{"formula": "trigonal ScCu2YO4", "sg": "P-3m1, trigonal", "xc": "DD-RSH-CAM", "calculated smallest direct gap [eV]": 4.919}
{"formula": "tetragonal Ir2AuZn3", "sg": "P4/mmm, tetragonal", "xc": "r2SCAN+D3(BJ)-ATM+SOC", "D(E) averaged from about 0.4 eV below to about 0.4 eV above E_F [states/eV per atom]": 0.365}